| Formula | Space group | System | Method | Result | experimental value |
|---|---|---|---|---|---|
| Ge₂SiC | Cm | +4.5% uniaxial strain along [001] | DFT (r2SCAN) | a-axis length 11.56 Å; b 3.515 Å; cell parameter along the c axis 6.551 Å; calculated density 4.686 g/cm³; mean nearest-neighbour distance 2.087 Å; shortest center-to-vertex distance in the Si coordination polyhedron 1.930 Å | - |
| Zn3TeO6 | R3 | -3.6% biaxial strain in the (0001) plane | DFT (PBEsol) | a-axis length 5.017 Å; cell parameter along the c axis 14.28 Å; calculated density 6.719 g/cm³; mean nearest-neighbour distance 1.948 Å; shortest center-to-vertex distance in the Te coordination polyhedron 1.922 Å; maximum first-shell bond length around tellurium 1.953 Å | - |
| InSb-IV | Cmcm | - | DFT (PBEsol) | a-axis length 6.022 Å; b 6.237 Å; cell parameter along the c axis 17.27 Å; calculated density 7.267 g/cm³; mean nearest-neighbour distance 2.994 Å; shortest center-to-vertex distance in the Sb coordination polyhedron 2.956 Å | InSb (zincblende, F-43m): density 5.7751 g/cm³ (300 K) |
| ordered Sc₀.₅In₀.₅N | P4/mmm | - | DFT (PBE) | a-axis length 3.253 Å; cell parameter along the c axis 4.654 Å; calculated density 6.332 g/cm³; mean nearest-neighbour distance 2.300 Å | - |